Calculated properties

Crystal  Symmetry  Case  Method  Remark  Result
β-Si3N4  P63/m  +0.75% biaxial strain in the (0001) plane  PET-MAD-S 1.6 (machine-learned potential)  -  strain energy per atom 1.944 meV per atom; mean biaxial stress (tension positive) 3.978 GPa
wurtzite CdSe  -  under +1.5% shear between [11-20] and [1-100]  bond-order (force field)  -  strain energy per atom 0.388 meV per atom; stress in shear 0.290 GPa
Ba3ZrTi2O9  Amm2, No. 38  uniaxially strained by -3% along [100]  PET-MAD-S 1.6 (machine-learned potential)  -  strain energy per atom 8.981 meV per atom; uniaxial stress (+ tensile, − compressive) -6.742 GPa
SnSe2  -  isolated sheet, under an in-plane biaxial strain of +2%  GGA-PBE  -  strain energy per atom 7.411 meV per atom; mean in-plane 2D stress (positive = tensile) 1.324 N/m
Fe2CoNi  Pmma, No. 51  biaxial ε∥ = +2%, (010) plane  MEAM (force field)  doubtful: it relaxed to a cell whose proportions differ from the given one's by over 8%  strain energy per atom 6.855 meV per atom; mean biaxial stress (tension positive) 4.303 GPa
Co4GaGe3  R3, No. 146  biaxial ε∥ = +2%, (11-20) plane  GGA-PBEsol  doubtful  strain energy per atom 8.597 meV per atom
ordered In0.6Al0.4As  R3m, No. 160  biaxial ε∥ = +1%, (0001) plane  GGA-PBEsol  -  strain energy per atom 2.006 meV per atom; mean biaxial stress (tension positive) 1.232 GPa
HfVO4  Cmmm, No. 65  biaxial ε∥ = -1.5%, (001) plane  CHGNet 0.3.0 (machine-learned potential)  -  strain energy per atom 4.570 meV per atom; mean biaxial stress (tension positive) -4.227 GPa
β-InGaO3  -  biaxial ε∥ = +0.8%, (001) plane  GGA-PBEsol  -  strain energy per atom 1.180 meV per atom; mean biaxial stress (tension positive) 2.164 GPa
Ga2AlBAs4  P3m1, No. 156  uniaxially strained by -3% along [1-100]  GFN1-xTB (tight binding)  -  strain energy per atom 5.366 meV per atom; uniaxial stress (+ tensile, − compressive) -2.786 GPa
BeBrCl  Ima2, No. 46  uniaxially strained by +2% along [001]  r²SCAN+D3(BJ)  -  strain energy per atom 0.201 meV per atom; uniaxial stress (+ tensile, − compressive) 0.203 GPa
Tl2TeCl6  Fm-3m, No. 225  biaxial ε∥ = +0.75%, (001) plane  SevenNet-0 (machine-learned potential)  -  strain energy per atom 0.144 meV per atom; mean biaxial stress (tension positive) 0.097 GPa